DFT results

WC run on BaPdS2, (110) film, ca. 11 Å thick, outermost barium exchanged for lead finished: ionisation energy = 4.83 eV
LDA run on ordered Cd0.75Hg0.25S0.5Te0.5 (Amm2), Bi-on-Hg substitution (Bi_{Hg}), site fraction 1/4 finished: calculated maximum bandgap in the neighbourhood of the Fermi energy = 0.413 eV, calculated highest occupied to lowest unoccupied eigenvalue gap = 0.000 eV
r2SCAN+SOC run on TiMo2Ga2 (P4/mbm), (100)-oriented surface, 16.7-Å-thick slab finished: density of states within about 0.2 eV of the Fermi energy = 0.601 states/eV per atom
PBEsol+DMFT run on Y3MnAlS7 (P6_3), As-on-S substitution (As_{S}) (site 3 of 3), site fraction 1/14 (remark: not the ground state) finished: largest persistent d-electron local moment in the paramagnet = 4.457 Bohr magnetons, largest equal-time local magnetic moment of any d shell = 4.522 Bohr magnetons
GGA-PBEsol run on CaCu4In (F-43m), neutral Ca antisite on the In site (Ca_{In}), pure-element reservoirs, 24-atom supercell finished: energy of formation = 0.75 eV
HSE run on BaSr5O6 (C2/m), (010)-oriented surface, 5.5-Å-thick slab finished: calculated bandgap energy = 1.87 eV
HISS run on scheelite ErVO4, (001)-oriented surface, 5.5-Å-thick slab finished: magnetic moment = 0.50 μB per atom
HSEsol run on PrCo2Si2 (I4/mmm) finished: density of states within about 0.2 eV of the Fermi energy = 0.266 states/eV per atom, spin polarization near EF = 8.32 %, maximum atom-resolved spin moment = 1.976 Bohr magnetons
r2SCAN+D3(BJ) run on Ag2SnTe3 (Cmc2_1), (100)-oriented surface, 20.2-Å-thick slab finished: E_surf = 0.28 J/m^2
AM05 run on ZrWC2 (P3) finished: density of states within about 0.4 eV of the Fermi energy = 0.440 states/eV per atom
optB88-vdW run on LiInI4O12 (P-1), sheet, number of layers: 2 finished: conduction band minimum below the vacuum level = 3.91 eV
GGA-PBEsol run on SnGe2SiSe7S (P1) finished: V/N = 27.1 A^3/atom